First-principles data

Task: estimate the MACE-MPA-0 (machine-learned potential) result for Au$_{12}$Mn$_{3}$Sc (No. 123) (remark: not the ground state; without LO-TO splitting).
Answer: highest phonon wavenumber at q = 0 (without LO–TO splitting) 184 1/cm